We ran r2SCAN+rVV10 on Cs$_{2}$AuPS$_{4}$ (Pbcm, no. 57) and found that its E$_{form}$ is -0.9 eV/atom. When Ba$_{3}$FeF$_{9}$ (Pnma, no. 62) is calculated with r2SCAN+U, the b-axis hole mass m$_{h}$,b is 14 m₀. When silica (SiO$_{2}$) (I4/mcm, no. 140) is calculated with r2SCAN+SOC, the valence-band spin splitting is 0.00 meV, the valence-band spin-splitting constant is 0.00 eV Å, the spin-orbit-induced spin splitting in the conduction band is 0.00 meV and the conduction-band spin-splitting constant α is 0.00 eV Å. When nickel digermanide (NiGe$_{2}$) (Cmce, no. 64) is calculated with r2SCAN meta-GGA, the L* value is 80, the CIELAB red-green coordinate a* is -2, the CIELAB b* (+ yellow, − blue) is 0.00 and the metric chroma C*$_{ab}$ is 2. When Ti$_{5}$Ru$_{6}$Zn (Immm, no. 71) is calculated with r2SCAN meta-GGA, the R at λ = 450 nm is 60 %, the R at λ = 550 nm is 59 %, the R at λ = 633 nm is 56 % and the R at λ = 650 nm is 56 %. When Ba$_{3}$CeInS$_{6}$ (R-3c, no. 167) is calculated with r2SCAN+rVV10, the EFG V$_{zz}$ (Ba) is 4.63 ×10²¹ V/m², the electric field gradient asymmetry η at the barium nucleus is 0.43, the magnitude of the Ba quadrupole coupling constant is 26.4 MHz, the maximum barium nuclear quadrupole resonance (NQR) frequency is 13.6 MHz, the EFG V$_{zz}$ (In) is -1.95 ×10²¹ V/m² and the electric field gradient asymmetry η at the indium nucleus is 0.00. When C$_{20}$H$_{32}$O$_{6}$ (C2, no. 5) is calculated with r2SCAN+rVV10, the cell volume per atom is 8 Å3/atom. We ran r2SCAN shifted to the HSE06 gap on alpha-Ga$_{4}$GeO$_{8}$ (C2/m, no. 12) and found that its long-wavelength refractive index is 1.83, its electronic contribution to the dielectric constant is 3.35, its refractive index n (λ = 589 nm) is 1.86, its long-wavelength birefringence is 0.044, its optical anisotropy Δn (589 nm) is 0.043 and its ν$_{d}$ is 47.